compound; case; theory; remark; result
hydroxylated α-cristobalite SiO2(101) (single silanols, 4.9 OH/nm²); "band of the bend of CH bonded to two C and Hf (mixed with the C-C stretch of CH bonded to two C and Hf; the 3rd highest in wavenumber of 5 such; 2 modes per cell) at the reacting site after the step O-Hf(C5H5)(NMe2)(OH)* + H2O → O-Hf(C5H5)(OH)2* + HNMe2 (earlier: HfCp(NMe2)3 binds at O-H and loses NMe2 as HNMe2, then H2O replaces the grafted group's NMe2 with OH, releasing HNMe2), 1.6 nm² per periodic cell"; rev-vdW-DF2; "not checked against measurements; the product may have lower forms"; IIR per cell (E ⊥ surface) 5.1 km/mol
clean Si(001)-(2×1) surface; band of the antisymmetric C-H stretch of CH3 bonded to Si (2 modes per cell) at the reacting site after the step SiH3CH3(g) → SiH2CH3* + H* (at the two atoms of one dimer (bare Si and bare Si)), 2.4 nm² per periodic cell; r2SCAN+rVV10; "not checked against measurements; the product may have lower forms"; IIR per cell (E ⊥ surface) 3.0 km/mol
(0001) surface of β-Si3N4 bearing 6.0 NH2 and 6.0 NH per square nanometer; band of the N-H stretch of weakly hydrogen-bonded NH bonded to two Si (2 modes per cell) at the reacting site before the step N-H* + B2H6 → N-B2H5* + H2, 1.5 nm² per periodic cell; PBEsol; "not checked against measurements; rough, from few k-points"; in-plane IR intensity per cell (x + y) 850 km/mol
amorphous InGaZnO4 with 6.9 OH per nm²; band of the symmetric C-H stretch of CH2 bonded to C and Zn (one mode per cell) at the reacting site before the step O-H* + O-ZnEt* → (O)2Zn* + C2H6 (earlier: ZnEt2 binds at O-H and loses Et as C2H6), 1.2 nm² cell; r2SCAN+rVV10; "not checked against measurements; one small patch, and a learned potential made the glass"; IIR per cell (E ⊥ surface) 11 km/mol